{"compound": "rhombohedral Al1 Sb1 Te1 Zn1", "space_group": "R3m, no. 160", "system": "tellurium-site fluorine (FTe)", "method": "r2SCAN+rVV10 with HSE06 band edges", "(-/+) thermodynamic transition level above the valence band edge [eV]": 1.05, "(-/+) thermodynamic transition level below the conduction band edge [eV]": 1.00, "(3-/-) thermodynamic transition level above the valence band edge [eV]": 1.84, "(3-/-) thermodynamic transition level below the conduction band edge [eV]": 0.21}
{"compound": "monoclinic ordered MgTe0.5Se0.5", "space_group": "Cm, no. 8", "system": "tellurium vacancy (VTe), 2a (0.67, 0, 0.53)", "method": "r2SCAN+rVV10 with HSE06 band edges", "remark": "further charges may be stable", "(0/2+) thermodynamic transition level above the valence band edge [eV]": 1.50, "(0/2+) thermodynamic transition level below the conduction band edge [eV]": 1.51, "acceptor ionization energy (-/0) [eV]": 2.87, "(-/0) thermodynamic transition level below the conduction band edge [eV]": 0.14}
{"compound": "rhombohedral ordered PbZr0.5Ti0.5O3", "space_group": "R3m, no. 160", "system": "oxygen vacancy (VO), Wyck. 9b, frac. coords. 0.17 0.83 0.29", "method": "DD-RSH-CAM", "remark": "further charges may be stable", "(0/2+) thermodynamic transition level above the valence band edge [eV]": 3.07, "(0/2+) thermodynamic transition level below the conduction band edge [eV]": 1.28}
{"compound": "orthorhombic La4 O8 Si1", "space_group": "Pnma, no. 62", "system": "hydrogen interstitial (H_{i})", "method": "DD-RSH-CAM", "(-/+) thermodynamic transition level above the valence band edge [eV]": 4.47, "(-/+) thermodynamic transition level below the conduction band edge [eV]": 2.59}
{"compound": "Cs2Te3", "space_group": "Cmc21", "system": "Br on Te's site, site 8b at 0.25 0.33 0.85", "method": "HSE06", "(0/+) thermodynamic transition level above the valence band edge [eV]": 0.67, "donor ionization energy (0/+) [eV]": 0.50, "acceptor ionization energy (-/0) [eV]": 0.95, "(-/0) thermodynamic transition level below the conduction band edge [eV]": 0.22}
{"compound": "orthorhombic Cd1 Cs1 Se3 Y1", "space_group": "Cmcm, no. 63", "system": "selenium vacancy (VSe), Wyckoff position 8f (0, 0.38, 0.54)", "method": "HSE06", "remark": "further charges may be stable", "(+/2+) thermodynamic transition level above the valence band edge [eV]": 1.11, "(+/2+) thermodynamic transition level below the conduction band edge [eV]": 2.03, "(0/+) thermodynamic transition level above the valence band edge [eV]": 1.26, "donor ionization energy (0/+) [eV]": 1.88}
{"compound": "chalcopyrite AgGaS2", "system": "sulfur vacancy (VS)", "method": "HSE06", "(0/2+) thermodynamic transition level above the valence band edge [eV]": 0.83, "(0/2+) thermodynamic transition level below the conduction band edge [eV]": 1.45, "acceptor ionization energy (-/0) [eV]": 1.89, "(-/0) thermodynamic transition level below the conduction band edge [eV]": 0.39}
{"compound": "rhombohedral Cs1 H3 Mg1", "space_group": "R-3m, no. 166", "system": "copper interstitial (Cu_{i})", "method": "r2SCAN with HSE06 band edges", "(+/3+) thermodynamic transition level above the valence band edge [eV]": 0.41, "(+/3+) thermodynamic transition level below the conduction band edge [eV]": 3.26, "(0/+) thermodynamic transition level above the valence band edge [eV]": 3.46, "donor ionization energy (0/+) [eV]": 0.22}
{"compound": "reidite (ZrSiO4)", "space_group": "I41/a, no. 88", "system": "zirconium-site aluminum (AlZr)", "method": "HSE06", "remark": "further charges may be stable", "(-/+) thermodynamic transition level above the valence band edge [eV]": 0.93, "(-/+) thermodynamic transition level below the conduction band edge [eV]": 5.05}
{"compound": "beta-PbO", "space_group": "Pbcm, no. 57", "system": "lead-site cobalt (CoPb)", "method": "HSE06", "(+/2+) thermodynamic transition level above the valence band edge [eV]": 0.18, "(+/2+) thermodynamic transition level below the conduction band edge [eV]": 2.77, "(0/+) thermodynamic transition level above the valence band edge [eV]": 1.24, "donor ionization energy (0/+) [eV]": 1.72}
{"compound": "hexagonal C1 Mg1 N2", "space_group": "P63/mmc, no. 194", "system": "nitrogen-site silicon (SiN)", "method": "HSE06", "remark": "further charges may be stable", "(+/3+) thermodynamic transition level above the valence band edge [eV]": 1.53, "(+/3+) thermodynamic transition level below the conduction band edge [eV]": 3.44, "(0/+) thermodynamic transition level above the valence band edge [eV]": 2.22, "donor ionization energy (0/+) [eV]": 2.75, "acceptor ionization energy (-/0) [eV]": 2.91, "(-/0) thermodynamic transition level below the conduction band edge [eV]": 2.06}
{"compound": "monoclinic Ge1 O6 Te2", "space_group": "P21/c, no. 14", "system": "tellurium self-interstitial (Te_{i})", "method": "r2SCAN with HSE06 band edges", "remark": "further charges may be stable", "(2-/0) thermodynamic transition level above the valence band edge [eV]": 4.85, "(2-/0) thermodynamic transition level below the conduction band edge [eV]": 0.53}
{"compound": "rhombohedral N2 O2 Pt1", "space_group": "R-3m, no. 166", "system": "hydrogen interstitial (H_{i})", "method": "r2SCAN+rVV10 with HSE06 band edges", "(0/+) thermodynamic transition level above the valence band edge [eV]": 2.17, "donor ionization energy (0/+) [eV]": 1.18, "acceptor ionization energy (-/0) [eV]": 2.43, "(-/0) thermodynamic transition level below the conduction band edge [eV]": 0.92}
{"compound": "CdZnSe2", "space_group": "P3m1", "system": "Cd vacancy", "method": "HSE06", "remark": "further charges may be stable", "(0/2+) thermodynamic transition level above the valence band edge [eV]": 0.34, "(0/2+) thermodynamic transition level below the conduction band edge [eV]": 1.42, "acceptor ionization energy (-/0) [eV]": 0.59, "(-/0) thermodynamic transition level below the conduction band edge [eV]": 1.17, "(2-/-) thermodynamic transition level above the valence band edge [eV]": 0.77, "(2-/-) thermodynamic transition level below the conduction band edge [eV]": 0.99}
{"compound": "AgGa3As2Se2", "space_group": "P-4m2", "system": "C on As's site", "method": "DD-RSH-CAM", "acceptor ionization energy (-/0) [eV]": 0.05, "(-/0) thermodynamic transition level below the conduction band edge [eV]": 1.14}
{"compound": "tetragonal Ag2 Hg1 I4", "space_group": "P-42m, no. 111", "system": "mercury-site sodium (NaHg)", "method": "HSE06", "remark": "further charges may be stable", "acceptor ionization energy (-/0) [eV]": 0.19, "(-/0) thermodynamic transition level below the conduction band edge [eV]": 1.84}
{"compound": "rhombohedral Cd1 In4 P4 Se1", "space_group": "R3m, no. 160", "system": "selenium-site nitrogen (NSe)", "method": "HSE06", "acceptor ionization energy (-/0) [eV]": 0.06, "(-/0) thermodynamic transition level below the conduction band edge [eV]": 1.19}
{"compound": "orthorhombic Al1 Cu1 Hg2 Te4", "space_group": "Pmn21, no. 31", "system": "antisite copper on the mercury sublattice (CuHg)", "method": "r2SCAN+rVV10 with HSE06 band edges", "acceptor ionization energy (-/0) [eV]": 0.03, "(-/0) thermodynamic transition level below the conduction band edge [eV]": 0.98}
{"compound": "LaY7O12", "space_group": "C2/c", "system": "Ni on Y's site, site 8f at 0.22 0.25 0.72", "method": "r2SCAN with HSE06 band edges", "acceptor ionization energy (-/0) [eV]": 1.90, "(-/0) thermodynamic transition level below the conduction band edge [eV]": 3.67, "(2-/-) thermodynamic transition level above the valence band edge [eV]": 4.07, "(2-/-) thermodynamic transition level below the conduction band edge [eV]": 1.50, "(3-/2-) thermodynamic transition level above the valence band edge [eV]": 4.43, "(3-/2-) thermodynamic transition level below the conduction band edge [eV]": 1.14}
{"compound": "antiperovskite K3OI", "system": "potassium-site barium (BaK)", "method": "HSE06", "(0/+) thermodynamic transition level above the valence band edge [eV]": 2.30, "donor ionization energy (0/+) [eV]": 0.08}
{"compound": "Ga3AlSb4", "space_group": "P-43m", "system": "C on Sb's site", "method": "r2SCAN+rVV10 with HSE06 band edges", "acceptor ionization energy (-/0) [eV]": 0.02, "(-/0) thermodynamic transition level below the conduction band edge [eV]": 1.04}
{"compound": "hexagonal GaN", "system": "gallium–iron complex (Ga_{i}–Fe_{Ga})", "method": "r2SCAN", "remark": "Fe_Ga–Ga_i(+3) has rearranged away from the named sites; Fe_Ga–Ga_i(+2) has rearranged away from the named sites", "(2+/3+) thermodynamic transition level above the valence band edge [eV]": -0.10}
{"compound": "Ca2Zr3O8", "space_group": "C2/m", "system": "interstitial Zr", "method": "HSE06", "(3+/4+) thermodynamic transition level above the valence band edge [eV]": 3.79, "(3+/4+) thermodynamic transition level below the conduction band edge [eV]": 1.61, "(0/+) thermodynamic transition level above the valence band edge [eV]": 4.67, "donor ionization energy (0/+) [eV]": 0.72}
{"compound": "InTe", "space_group": "R-3m", "system": "F on Te's site", "method": "HSE06", "(-/+) thermodynamic transition level above the valence band edge [eV]": 0.37, "(-/+) thermodynamic transition level below the conduction band edge [eV]": 0.59}